a-Al2O3 with an OH site density of 7.2 sites/nm², reaction O-[C3H7Cl2Si]* + MoCl5 → O-MoCl4* + [C3H7Cl2Si]Cl at a full inhibitor layer of trichloro(propyl)silane (bound by Si(nPr)Cl3 + H* → SiC3H7Cl2* + HCl; 2.7 per nm²), less one molecule per cell,, 1.11 nm² surface unit cell by HSE06-D3(BJ)//r²SCAN+rVV10 (remark: not checked against measurements; an unconfirmed saddle; one patch of a glass that a learned potential made; the slab has a lower form) => transition-state energy (relative to the separated reactants) 0.14 eV, activation barrier (from the adsorbed state) 1.68 eV
bare Cu(111), reaction [C6H13S]* + HfCl4 → Cl* + [C6H13S]HfCl3 at a full inhibitor layer of hexanethiol (bound by HexSH → C6H13S* + ½ H2; 6.1 per nm²), 1.48 nm² cell by rev-vdW-DF2//r²SCAN+rVV10 (remark: not checked against measurements; from a constrained structure, not a true saddle) => transition-state energy (relative to the separated reactants) 3.33 eV, activation barrier (from the adsorbed state) 3.58 eV
amorphous SiO2 with 4.1 OH per nm², reaction O-[C5H13O2Si]* + Hf(MeCp)2Me(OMe) → O-Hf(MeCp)2(OMe)* + [C5H13O2Si]Me (Hf(MeCp)2Me(OMe) = methoxo(methyl)bis(methylcyclopentadienyl)hafnium) at a full inhibitor layer of trimethoxy(propyl)silane (bound by Si(nPr)(OMe)3 + H* → SiC5H13O2* + CH4O; 2.8 per nm²), 1.45 nm² cell by ωB97M-V//r²SCAN+rVV10 (remark: not checked against measurements; from a constrained structure, not a true saddle; one patch of a glass that a learned potential made; the slab has a lower form) => transition-state energy (relative to the separated reactants) 2.90 eV, activation barrier (from the adsorbed state) 3.72 eV
bare W(110), reaction Mo(CO)6 → Mo(CO)5* + CO*, 1.13 nm² cell by RPBE//r²SCAN+rVV10 (remark: r2SCAN+rVV10 missed its lab check on barriers; from a constrained structure, not a true saddle) => transition-state energy (relative to the separated reactants) -2.34 eV
a-HfO2 with an OH site density of 6.7 sites/nm², reaction Hf(NEtMe)4 → HfC12H32N4(H)* (in which the surface's O-H bond parts, with what it took from the surface in brackets; Hf(NEtMe)4 = tetrakis(ethylmethylamido)hafnium) at a full inhibitor layer of butylphosphonic acid (bound by BuPO3H2 + OH* → PC4H10O3* + H2O; 3.3 per nm²), less one molecule per cell,, 1.19 nm² surface unit cell by optB88-vdW//r²SCAN+rVV10 (remark: not checked against measurements; from a constrained structure, not a true saddle; one patch of a glass that a learned potential made) => transition-state energy (relative to the separated reactants) -1.73 eV, shift of the transition-state energy by the inhibitor (inhibited less uninhibited surface, each at its best site) 0.00 eV
clean molybdenum (110) surface, reaction Mo(CO)6 → Mo(CO)5* + CO* at a full inhibitor layer of HCOOH (bound by HCOOH → CHO2* + ½ H2; 7.2 per nm²), less one molecule per cell,, 1.54 nm² surface unit cell by rev-vdW-DF2//r²SCAN+rVV10 (remark: not checked against measurements; the inhibitors move aside, over an unknown barrier; the top may be a constrained point on the way into the layer) => transition-state energy (relative to the separated reactants) 1.27 eV, shift of the transition-state energy by the inhibitor (inhibited less uninhibited surface, each at its best site) 5.89 eV
a-SiC:H with 42 at.% H (modeled as Si40C44H60), reaction Si-H + H2O → Si-OH + H2 of one molecule with one Si-H bond, for one representative 1.48 Å bond, attacked Si with Si–H 1.48 Å and Si–C 1.87, 1.89 and 1.90 Å, leaving H bonded to 1 Si by r²SCAN+rVV10 (remark: barely checked against measurements; the glass is a bond-switching model; other bonds change too; probably about 0.2 eV too low, to judge by coupled cluster on molecules) => transition-state energy (relative to the free gas and the empty glass) 2.30 eV, activation barrier (from the molecule's lowest state beside the bond) 2.65 eV
amorphous Si3N4 with surface densities of 4.3 NH2 and 4.3 NH per nm², reaction N-H* + Ru(acac)3 → N-Ru(acac)2* + Hacac (Ru(acac)3 = tris(acetylacetonato)ruthenium) at a full inhibitor layer of acetic acid (bound by AcOH + NH2* → C2H3O2* + NH3; 4.3 per nm²), less one molecule per cell,, 1.16 nm² surface unit cell by rev-vdW-DF2//r²SCAN+rVV10 (remark: not checked against measurements; from a constrained structure, not a true saddle; its edge-sharing tetrahedra may be unusually reactive; one patch of a glass that a learned potential made; the slab has a lower form) => transition-state energy (relative to the separated reactants) 1.74 eV, activation barrier (from the adsorbed state) 2.80 eV, shift of the transition-state energy by the inhibitor (inhibited less uninhibited surface, each at its best site) 1.14 eV
clean ruthenium (0001) surface, reaction HfCpCl3 → C5H4Cl3Hf* + H* (by C-H scission; HfCpCl3 = trichloro(cyclopentadienyl)hafnium) at a full inhibitor layer of butanethiol (bound by BuSH → C4H9S* + ½ H2; 5.7 per nm²), less one molecule per cell,, 1.57 nm² surface unit cell by r²SCAN+rVV10 (remark: not checked against measurements; an unconfirmed saddle) => transition-state energy (relative to the separated reactants) 0.56 eV, activation barrier (from the adsorbed state) 1.14 eV, shift of the transition-state energy by the inhibitor (inhibited less uninhibited surface, each at its best site) 3.07 eV
amorphous MoO3 with 4.1 OH per nm² (a model of molybdenum's native oxide), reaction HfCp(NMe2)3 → Hf(C5H5)(NMe2)2* + NMe2* (HfCp(NMe2)3 = (cyclopentadienyl)tris(dimethylamido)hafnium), 1.46 nm² cell by rev-vdW-DF2//r²SCAN+rVV10 (remark: r2SCAN+rVV10 missed its lab check on barriers; a lower path may exist; one patch of a glass that a learned potential made; the path was followed in a higher electronic state) => transition-state energy (relative to the separated reactants) -0.55 eV
amorphous MgAl2O4, reaction Al-O + H2O → Al-OH + H-O of one molecule with one Al-O bond, at one 1.84 Å bond picked for a low transition state, with the attacked Al bonded to 5 O, and the leaving O to 2 Al and 1 Mg at angles of 94° and 141° to the bond by r²SCAN+rVV10 (remark: barely checked against measurements; a learned potential made the glass; other bonds change too; probably about 0.2 eV too low, to judge by coupled cluster on molecules; the search is unsure in glasses with a metal; leaves out any barrier to the bond's final parting) => transition-state energy (relative to the free gas and the empty glass) -0.17 eV
amorphous SiOₓ with x = 1.75 (modelled as Si40O70), reaction Si-O + H2O → Si-OH + H-O of one molecule with one Si-O bond, at one 1.62 Å bond picked as typical, with the attacked Si bonded to 4 O, and the leaving O to 2 Si at an angle of 127° to the bond by PBE0-D3(BJ) on r²SCAN+rVV10 geometries (remark: barely checked against measurements; the glass is a bond-switching model; probably about 0.2 eV too low, to judge by coupled cluster on molecules) => transition-state energy (relative to the free gas and the empty glass) 1.38 eV, activation barrier (from the molecule's lowest state beside the bond) 1.72 eV
a-InGaZnO4 with an OH site density of 6.9 sites/nm², reaction O-[C3H9Si]* + HfCl4 → O-HfCl3* + [C3H9Si]Cl at a full inhibitor layer of (dimethylamino)trimethylsilane (bound by SiMe3(NMe2) + H* → SiC3H9* + C2H7N; 3.4 per nm²), 1.16 nm² surface unit cell by rev-vdW-DF2//r²SCAN+rVV10 (remark: not checked against measurements; one patch of a glass that a learned potential made; the slab has a lower form) => transition-state energy (relative to the separated reactants) 1.68 eV, activation barrier (from the adsorbed state) 2.00 eV, reaction energy (from the separated reactants to the adsorbed products) 1.61 eV, reaction energy (from the separated reactants to the separated products) -0.08 eV
bare TiN(100), reaction Ru(chd)(CO)3 → C9H7O3Ru* + H* (by C-H scission, on the surface's metal atoms; Ru(chd)(CO)3 = tricarbonyl(1,3-cyclohexadiene)ruthenium) at a full inhibitor layer of butanethiol (bound by BuSH → C4H9S* + ½ H2; 5.6 per nm²), less one molecule per cell,, 1.78 nm² cell by r²SCAN+rVV10 (remark: not checked against measurements; from a constrained structure, not a true saddle; the reference layer relaxed to a lower form) => transition-state energy (relative to the separated reactants) 2.73 eV, activation barrier (from the adsorbed state) 3.22 eV, shift of the transition-state energy by the inhibitor (inhibited less uninhibited surface, each at its best site) 3.08 eV
fluorosilicate glass (SiOF) with 7% F (modelled as Si36F8O68), reaction Si-F + H2O → Si-OH + HF of one molecule with one Si-F bond, mean over 3 typical bonds by PBE0-D3(BJ) on r²SCAN+rVV10 geometries (remark: barely checked against measurements; the glass is a bond-switching model; probably about 0.2 eV too low, to judge by coupled cluster on molecules) => transition-state energy (relative to the free gas and the empty glass) 1.02 eV, activation barrier (from the molecule's lowest state beside the bond) 1.27 eV
BPSG (Si28B6P4O75 model, Si:B:P = 14:3:2), reaction P=O + NH3 → P(NH2)-OH of one molecule with one P=O bond, for a typical P=O bond of 1.45 Å, d(P–O) = 1.45, 1.56, 1.57, 1.58 Å at the attacked P, doubly bonded O coordinated to 1 P by r²SCAN+rVV10 (remark: barely checked against measurements; the glass is a bond-switching model; probably about 0.2 eV too low, to judge by coupled cluster on molecules) => transition-state energy (relative to the free gas and the empty glass) 1.31 eV, activation barrier (from the molecule's lowest state beside the bond) 1.73 eV